DFT results

Q: What does r2SCAN+rVV10 give for Ni4 Sc3 Y1 [R-3m]?
A: The computed E_gap is 0.00 eV.

Task: estimate the SevenNet-0 (machine-learned potential) result for Fe6 Mn1 Ni8 Pt1 [I4mm].
Answer: incompressibility 155 GPa

Q: What does r2SCAN+rVV10 give for V substituting for Si in 3C-SiC [F-43m] (1 in 27)?
A: The net spin magnetic moment per cell is 1 Bohr magnetons and the maximum site-projected spin moment is 0.823 Bohr magnetons.

Q: What does r2SCAN give for rubidium calcium chloride [R3c]?
A: The lattice parameter a is 7.602 Å and the length of lattice vector c is 18.20 Å.

Task: estimate the mBEEF result for an Al dopant on a B site (site 1 of 3) in yttrium tetraboride [P4/mbm] (1 in 32).
Answer: electronic DOS in a window of about ±0.4 eV centered on the Fermi energy 0.121 states/eV per atom

Task: estimate the HLE17 result for a neutral Sn antisite on the Hf site (site 2 of 2) in Hf2 Se8 Sn1 Zr1 [P2/m] (24-atom cell).
Answer: electronic DOS in a window of about ±0.4 eV centered on the Fermi energy 0.282 states/eV per atom

Q: What does PBEsol give for Al1 Ga1 S1 Te2 [Cc]?
A: The hole effective mass m_h* harmonically averaged over directions is 0.411 m_0, the Voigt–Reuss–Hill shear modulus is 17.02 GPa, the E_VRH is 41.77 GPa, the highest Γ-point phonon frequency of the simulation cell is 456.2 cm^-1, the ν_H is 0.227 and the v_L (polycrystal) is 3.262 km/s.

Q: What does SevenNet-l3i5 (machine-learned potential) give for LaNiRuGe2 [I-4m2]?
A: The lowest optical-branch frequency at the BZ center (negative for an imaginary mode) is 83.98 cm^-1.

Q: What does rev-vdW-DF2 give for Pb substituting for In (site 2 of 2) in Sc3In2AlN6 [Amm2] (25% Pb)?
A: The computed widest gap in the density of states around E_F is 0.826 eV and the computed E_LUMO − E_HOMO is 0.000 eV.

Task: estimate the HSE06 result for a Cl dopant on a C site in dimagnesium carbide [Fm-3m] (1 in 16) (remark: doubtful: it includes the strain energy of another functional's geometry).
Answer: ΔE_sub 2.03 eV

Q: What does WC give for the (100) surface of CaCuAl [Pnma] (3.5 Å film)?
A: The vacuum work function is 2.66 eV.

Task: estimate the r2SCAN result for a (110)-oriented Ag3 Ru1 Sc4 surface [P4/mmm] (9.2 Å film).
Answer: nearest-neighbor distance averaged over all atoms 2.786 Å, distance between the top and bottom atomic planes of the slab 7.220 Å and minimum nearest-neighbour distance 2.603 Å

Task: estimate the HISS result for a (11-20)-oriented As1 B4 P1 Sb2 surface [R3m] (3.5 Å film).
Answer: electron affinity (EA) 3.78 eV

Task: estimate the r2SCAN result for a (10-11)-oriented Ag2 Ca4 Ga1 surface [R-3m] (8.8 Å film).
Answer: vacuum work function 2.71 eV

Task: estimate the r2SCAN result for the neutral Pt vacancy (site 1 of 2) in Cu1 Nb5 Pt4 [P4/mmm] (40-atom cell).
Answer: electronic DOS in a window of about ±0.4 eV centered on the Fermi energy 0.733 states/eV per atom

Task: estimate the PBEsol result for As12 Ga13 Pb2 Sb3 [Cm] (far pair).
Answer: pair interaction energy (negative = attractive) 0.210 eV